Simulation summary

Task: estimate the rev-vdW-DF2 result for the reaction Rh(C2H4)2(acac)* → Rh(C2H4)(acac)* + C2H4* on Rh(211) precovered with 7.9 NH per nm² (1.78 nm² cell, acac: acetylacetonate) (remark: this method missed its lab check on clean surfaces' barriers; a lower path, on which other bonds change too, may exist).
Answer: activation barrier relative to the adsorbed reactant 1.81 eV and energy of the activated complex relative to the reactant in the gas phase 0.56 eV

Task: estimate the r2SCAN+rVV10//rev-vdW-DF2 result for the reaction Ru(hfac)2(CO)2* → Ru(hfac)(CO)2* + hfac* on Ru(0001) precovered with 3.8 NH per nm² (1.59 nm² cell, hfac: hexafluoroacetylacetonate) (remark: the same calculation in rev-vdW-DF2 missed its lab check on clean surfaces' barriers; DFT didn't follow the whole path).
Answer: activation barrier relative to the adsorbed reactant 0.77 eV